Calculated properties

* GaLiTe2, (11-20) film, film thickness ~11 Å, plane indexed on the ordered lattice, S replacing the outermost Te atoms: DFT (PBE) calculated smallest direct gap 0.774 eV
* Ti2NbAlC2 in P3m1, neutral Ti vacancy (site 1 of 4), 48-atom cell: DFT (r2SCAN) (remark: doubtful: the average over energy may be far from the value at the Fermi level itself, and can even change the other way) density of states within about 0.4 eV of the Fermi level 0.356 states/eV per atom
* AlN2Sc in P4/mmm, (110) facet, 4.3 Å thick film: DFT (PBE) ionization potential 3.54 eV
* Ge2MgO6Zn in R3, Mg_Ge⁰ defect (site 2 of 2), 40 atoms per supercell: PBEsol+D3(BJ) net spin moment of the cell 2 μB, largest spin moment on one atom 0.196 μB
* Br4Ti in C2/c, S_Br defect (1-fold site), S doping level: 12.5%: DFT (LDA) net spin moment of the cell 0.923 μB, largest spin moment on one atom 0.213 μB
* Mo3RbTe3 in P63/m, (0001) facet, 11.4 Å thick film: DFT (PBE) (remark: doubtful: it includes the strain energy of another functional's geometry) surface energy 0.65 J/m²
* AlIn3Se4, sheet: hybrid DFT (HSE06) (remark: doubtful) ionization potential 5.88 eV
* NbW in Cmmm, (010) surface, 9.0 Å film: DFT (PBEsol) work function 4.70 eV
* vacancy-ordered double perovskite Cl6Cs2Sn in Fm-3m, (110) facet, 14.6 Å thick film: PBEsol+D3(BJ) ionization potential 6.87 eV
* Br4CdZn in C2/m: PBE+D3(BJ) bulk modulus 21 GPa
* HfS4Ti in P2/m, sheet, number of layers: 1: PBE+D3(BJ) energy of formation -1.45 eV per atom
* Al2AsP in P-4m2, Ge_P defect, Ge doping level: 12.5%: LAK calculated widest gap near the Fermi level 1.734 eV, calculated gap between filled and empty levels 0.000 eV
* CrBr2Cl, sheet: PET-OMat-S (machine-learned potential) energy of formation -1.10 eV per atom
* C15 Mo2Zr in Fd-3m, W_Mo defect, 1 out of 16: DFT (PBEsol) density of states within about 0.4 eV of the Fermi level 0.613 states/eV per atom
* CuN3Si2 in Cmc21, (110) facet, 14.2 Å thick film: DFT (r2SCAN) ionization potential 4.57 eV
* AlCdInO4 in R3m, (11-20) facet, 8.4 Å thick film: RPBE electron affinity 4.45 eV